Sr2Ni12Ge7 (space group P-6); r²SCAN; nearest-neighbour bond length d(Ni–Ge) 2.28 Å; nearest-neighbour bond length d(Sr–Ge) 3.09 Å; nearest-neighbour bond length d(Sr–Ni) 3.09 Å
orthorhombic PaO2I (space group Cmcm); r2SCAN+rVV10; nearest-neighbour bond length d(Pa–O) 2.09 Å; nearest-neighbour bond length d(Pa–I) 3.19 Å
orthorhombic Re2O5(SO4)2 (space group Pba2); r2SCAN+rVV10; nearest-neighbour bond length d(S–O) 1.41 Å; nearest-neighbour bond length d(Re–O) 1.68 Å
Ca5Sb3F (space group I4/mcm); r2SCAN+rVV10; nearest-neighbour bond length d(Ca–F) 2.32 Å; nearest-neighbour bond length d(Ca–Sb) 3.05 Å
orthorhombic Cr-Pd-Zn compound CrPd6Zn5 (space group Cmmm); r²SCAN; nearest-neighbour bond length d(Pd–Zn) 2.60 Å; nearest-neighbour bond length d(Cr–Pd) 2.68 Å
Ba6IrS2Br3 (space group C2/m); r2SCAN+rVV10; nearest-neighbour bond length d(Ba–Ir) 2.98 Å; nearest-neighbour bond length d(Ba–S) 3.14 Å; nearest-neighbour bond length d(Ba–Br) 3.39 Å
tetragonal Co5B2P (space group I4/mcm); r²SCAN; distance between nearest boron atoms 1.88 Å; nearest-neighbour bond length d(Co–B) 2.10 Å; nearest-neighbour bond length d(Co–P) 2.31 Å
rhombohedral Ba2UVO6 (barium uranium vanadium oxide) (space group R-3m); r2SCAN+U; nearest-neighbour bond length d(V–O) 2.04 Å; nearest-neighbour bond length d(U–O) 2.15 Å; nearest-neighbour bond length d(Ba–O) 2.95 Å
orthorhombic Ca-Cu-Au compound Ca2CuAu (space group Amm2); r²SCAN; nearest-neighbour bond length d(Cu–Au) 2.62 Å; nearest-neighbour bond length d(Ca–Cu) 3.05 Å; nearest-neighbour bond length d(Ca–Au) 3.07 Å
orthorhombic ordered Hf0.125Zr0.875 (space group Immm); r²SCAN; distance between nearest zirconium atoms 2.91 Å; distance between nearest hafnium atoms 3.14 Å
CsGa3I8 (space group C2/m); r2SCAN+rVV10; nearest-neighbour bond length d(Ga–I) 2.54 Å; nearest-neighbour bond length d(Cs–I) 3.83 Å
Mg2ZnIn (space group I4/mmm); r²SCAN; nearest-neighbour bond length d(Mg–In) 3.04 Å; nearest-neighbour bond length d(Mg–Zn) 3.04 Å
rhombohedral Mn2Pd4InSb (manganese palladium indium antimonide) (space group R-3m); r²SCAN; nearest-neighbour bond length d(Mn–Pd) 2.74 Å; nearest-neighbour bond length d(Pd–Sb) 2.75 Å; nearest-neighbour bond length d(Pd–In) 2.78 Å
CoV3S6 (space group P6322); r²SCAN; nearest-neighbour bond length d(V–S) 2.34 Å; nearest-neighbour bond length d(Co–S) 2.36 Å
monoclinic LuBiO3 (lutetium bismuth oxide) (space group C2/c); r²SCAN; nearest-neighbour bond length d(Bi–O) 2.14 Å; nearest-neighbour bond length d(Lu–O) 2.18 Å
orthorhombic Y2CoPtSi4 (yttrium cobalt platinum silicide) (space group Amm2); r²SCAN; nearest-neighbour bond length d(Co–Si) 2.22 Å; nearest-neighbour bond length d(Pt–Si) 2.36 Å; nearest-neighbour bond length d(Y–Si) 3.03 Å
rhombohedral V-Co-Ga compound V2Co3Ga2 (space group R-3m); r²SCAN; nearest-neighbour bond length d(V–Co) 2.33 Å; nearest-neighbour bond length d(Co–Ga) 2.49 Å
hexagonal Ca-Pt-In compound CaPt4In6 (space group P-6m2); r²SCAN; nearest-neighbour bond length d(Pt–In) 2.71 Å; nearest-neighbour bond length d(Ca–In) 3.38 Å
orthorhombic Zr3AgN (zirconium silver nitride) (space group Cmcm); r²SCAN; nearest-neighbour bond length d(Zr–N) 2.25 Å; nearest-neighbour bond length d(Zr–Ag) 2.90 Å
monoclinic CaAg2GeBr6 (space group C2/c); r2SCAN+rVV10; nearest-neighbour bond length d(Ag–Br) 2.61 Å; nearest-neighbour bond length d(Ge–Br) 2.65 Å; nearest-neighbour bond length d(Ca–Br) 2.88 Å
Hf2Al (space group I4/mcm); r²SCAN; distance between nearest aluminum atoms 2.62 Å; nearest-neighbour bond length d(Hf–Al) 2.90 Å
orthorhombic RaLa2H8 (radium lanthanum hydride) (space group Immm); r²SCAN; distance between nearest hydrogen atoms 2.28 Å; nearest-neighbour bond length d(La–H) 2.41 Å; nearest-neighbour bond length d(Ra–H) 2.68 Å
Sc2Pt4ZnSi3 (space group P-4m2); r²SCAN; nearest-neighbour bond length d(Pt–Si) 2.28 Å; nearest-neighbour bond length d(Pt–Zn) 2.49 Å; nearest-neighbour bond length d(Sc–Pt) 3.01 Å
Mg2Pt3Al9 (space group Cmcm); r²SCAN; nearest-neighbour bond length d(Pt–Al) 2.53 Å; nearest-neighbour bond length d(Mg–Al) 2.96 Å